First-principles data

Within DFT (PBEsol), ordered Zr0.2Ti0.8N (R-3m) is found to have a lattice constant a of 3.024 Å and a lattice constant c of 37.08 Å.
In experiments on MgCo2 (P63/mmc), a = 4.859, c = 7.954 Å (C14). Within DFT (PBEsol), MgCo2 (P63/mmc) is found to have a lattice constant a of 4.745 Å and a lattice constant c of 7.770 Å.